Computed values

vdW-DF3-opt1 gives ordered Sn₀.₁₂₅Ge₀.₈₇₅ in R3, no. 146 (remark: doubtful: it includes the strain energy of another functional's geometry) a formation energy from the elements of 0.12 eV per atom.